DFT results

ordered CuBTe0.25Se1.75 (P1) was studied in r²SCAN, where its formation energy from the elements equals -0.14 eV/atom. Zr5Cl4 (P-3m1) was studied in r²SCAN, where its formation energy from the elements equals -1.34 eV/atom. CsRh2P2 (I4/mmm) was studied in r²SCAN, where its formation energy from the elements equals -0.87 eV/atom. Li2BaGeTe4 (I-42m) was studied in r2SCAN+rVV10, where its formation energy from the elements equals -1.02 eV/atom. Within r²SCAN, Mg2ZrAlB8 (P6/mmm) is found to have a formation energy from the elements of -0.39 eV/atom. Within r²SCAN, SiPS (Pbam) is found to have a formation energy from the elements of -0.38 eV/atom. RbKPdP2 (Cmcm) was studied in r2SCAN+rVV10, where its formation energy from the elements equals -0.61 eV/atom. Within r²SCAN, HgBe4I10 (C2/m) is found to have a formation energy from the elements of -0.59 eV/atom. Within r²SCAN, Sr6La2Al5Ta3O24 (R-3m) is found to have a formation energy from the elements of -3.41 eV/atom. In2SnSe3 (P-3m1) was studied in r²SCAN, where its formation energy from the elements equals -0.49 eV/atom. Within HSE, zinc tin nitride (P-4m2) is found to have a formation energy from the elements of 0.04 eV/atom. PbZr2O2 (I4/mmm) was studied in r²SCAN, where its formation energy from the elements equals -2.28 eV/atom. Within r²SCAN, RbY2BiAl2Ti2O12 (Cm) is found to have a formation energy from the elements of -3.07 eV/atom. Within r2SCAN+rVV10, Be4VS5 (P3m1) is found to have a formation energy from the elements of -1.17 eV/atom. Within r²SCAN, Na4Ag2O (I4/mmm) is found to have a formation energy from the elements of -0.48 eV/atom. Ag2MgSiTe4 (I-42m) was studied in r2SCAN+rVV10, where its formation energy from the elements equals -0.29 eV/atom.